PBEsol on HSE06 geometries gives the (F$_{\mathrm{O}}$ + Y$_{\mathrm{Hf}}$) complex in monoclinic HfO$_2$ (charge +1, spin 1/2, on the O site with 3 Hf at a mean 2.08 Å, about C1 symmetry, nucleus: O with 3 Hf at 2.04 to 2.16 Å, 2.83 Å from the atom with the most spin) an isotropic hyperfine interaction with the oxygen-17 nucleus of -4.15 MHz, an anisotropic part b of the ¹⁷O hyperfine interaction (A∥ = a$_{iso}$ + 2b) of -9.43 MHz and a Voronoi spin population of the atom of 0.060 electrons.